Simulation summary

[rev-vdW-DF2] clean (2 × 1) Si(001) surface, band of the Si-H stretch of SiH bonded to two Si and Sn (one mode per cell) at the reacting site after the step SiH4(g) → SiH3* + H* (at the two atoms of one dimer (bare Si and bare Sn)), cell area 2.4 nm² (remark: the product may have lower forms): harmonic frequency ω = 2080 cm⁻¹
[rev-vdW-DF2] α-cristobalite SiO2(101) with a single-silanol density of 4.9 nm⁻², band of the Si-O stretch of O bonded to Hf and Si (mixed with the Hf-O stretch of O bonded to Hf and Si; motion of the slab's own bonds; one mode per cell) at the reacting site after the step O-H* + HfCp(NMe2)3 → O-Hf(C5H5)(NMe2)2* + HNMe2, cell area 1.6 nm² (remark: such values missed their lab check in r2SCAN+rVV10; the product may have lower forms): harmonic frequency ω = 1023 cm⁻¹